Calculated properties

compound	space group	system	theory	result
(100) orthorhombic FeCoB2 surface	Pmn2_1	slab thickness = 6.0 Å	PBE	density of states within about 0.2 eV of the Fermi level 0.647 states/eV per atom; spin polarisation near the Fermi level -44.40 %; largest spin moment on one atom 1.966 μB
monoclinic In2Ga2N3As	Cm	-	GFN1-xTB (tight binding)	volume 17.0 Å³/atom
hexagonal ZrN	P6_3/mmc	-	r²SCAN	density of states within about 0.2 eV of the Fermi level 0.303 states/eV per atom; mean Fermi velocity 6.284 10⁵ m/s
monoclinic Pt4NiPd3Si8	Pm	-	AM05	density of states within about 0.4 eV of the Fermi level 0.262 states/eV per atom